First-principles data

crystal; symmetry; system; functional; result
Al1 As2 In3 P2; Cm; +2% (001) biaxial strain, out-of-plane dimension fixed; DFT-PBEsol; electron effective mass 0.03 m_0
O8 Si3 Sn1; P3m1; -; MACE-MPA-0 (machine-learned potential); min. optical phonon freq. at Γ (imag. as negative) -208.6 1/cm